First-principles data

compound & space group & case & method & remark & (-1/-2) charge transition level above the VBM at +1.5% hydrostatic volume change [eV] & charge transition level ε(-1/-2) relative to the VBM at +2% biaxial strain in the (001) plane, most favorable defect orientation [eV] & ε(-1/-2) − E$_{VBM}$ for the lowest-energy orientation under [110] uniaxial stress at +1% strain [eV] \\
\hline
zinc-blende GaAs & F$\bar{4}$3m, cubic & $\mathrm{Mg_{Ga}}$–$\mathrm{O_{As}}$, energetically preferred configuration in each charge state & HSE06 & a charge isn't stable at this strain & 1.261 & 1.091 & 1.203 \\